Simulation summary

Crystal & Symmetry & Functional & Result \\
\hline
Bi2FeTiO6 & Pm & r2SCAN+U & Bi 6s electron count per atom (filled states) 1.7; band center ε_6s − E_VBM of occupied Bi states -9.79 eV; Bi 6p electron count per atom (filled states) 1.4; band center ε_6p − E_VBM of occupied Bi states -5.02 eV; Fe 3d electron count per atom (filled states) 6.2; band center ε_3d − E_VBM of occupied Fe states -3.27 eV \\
PuY3Rb4Se8 & R-3m & r2SCAN+rVV10 & Se 4p electron count per atom (filled states) 4.9; band center ε_4p − E_VBM of occupied Se states -2.37 eV \\
AgRbTe & P63/mmc & r2SCAN+rVV10 & Rb 4p electron count per atom (filled states) 6.0; band center ε_4p − E_VBM of occupied Rb states -11.55 eV; Ag 4d electron count per atom (filled states) 9.9; band center ε_4d − E_VBM of occupied Ag states -4.27 eV; Te 5s electron count per atom (filled states) 1.8; band center ε_5s − E_VBM of occupied Te states -10.85 eV \\
BiPd4As & P21/m & r²SCAN & As 4s electron count per atom (filled states) 1.6; DOS-weighted average of E − EF over occupied As 4s states -12.08 eV; As 4p electron count per atom (filled states) 3.3; DOS-weighted average of E − EF over occupied As 4p states -5.04 eV \\
SnZn2Ir4Hf & P4/mmm & r²SCAN & Hf 5d electron count per atom (filled states) 3.1; DOS-weighted average of E − EF over occupied Hf 5d states -3.59 eV; Ir 5d electron count per atom (filled states) 8.3; DOS-weighted average of E − EF over occupied Ir 5d states -2.96 eV; Zn 3d electron count per atom (filled states) 10; DOS-weighted average of E − EF over occupied Zn 3d states -7.49 eV \\
Ca4GeN4 & P-1 & r²SCAN & Ge 4s electron count per atom (filled states) 1.0; band center ε_4s − E_VBM of occupied Ge states -9.75 eV; Ge 4p electron count per atom (filled states) 1.3; band center ε_4p − E_VBM of occupied Ge states -3.06 eV; N 2p electron count per atom (filled states) 4.7; band center ε_2p − E_VBM of occupied N states -1.38 eV \\
NaSr3RuO6 & R-3c & r²SCAN & Ru 4d electron count per atom (filled states) 5.6; band center ε_4d − E_VBM of occupied Ru states -3.94 eV; O 2p electron count per atom (filled states) 5.1; band center ε_2p − E_VBM of occupied O states -2.14 eV \\
CsSbF6 & R-3 & r²SCAN & F 2p electron count per atom (filled states) 5.6; band center ε_2p − E_VBM of occupied F states -1.12 eV \\